With GGA-PBE, we obtain for CoAgAl4 [R-3m, #166] a bulk modulus of 94 GPa.
With GFN1-xTB (tight binding), we obtain for ordered InAs0.25P0.75 [P-43m, #215] a bulk modulus of 64 GPa.
With MACE-MPA-0 (machine-learned potential), we obtain for ordered Al0.5Ga0.5Sb [Pmn21, #31] a bulk modulus of 51 GPa.
Calculations on SrY2B2O7 [R32, #155] with SevenNet-0 (machine-learned potential) yield a bulk modulus of 61 GPa.
Calculations on ordered In0.5Ga0.5S [R3m, #160] with LDA yield a bulk modulus of 36 GPa.
Calculations on ordered InSb0.75P0.25 [P-43m, #215] with MACE-MPA-0+D3(BJ) (machine-learned potential) yield a bulk modulus of 48 GPa.
Calculations on In4AlB3Sb4As4 [Imm2] with PET-OMat-S (machine-learned potential) yield a bulk modulus of 56 GPa.
Calculations on ordered Ge0.5Sn0.25Si0.25O2 [Pmmm, #47] with rigid-ion Morse (force field) yield a bulk modulus of 272 GPa.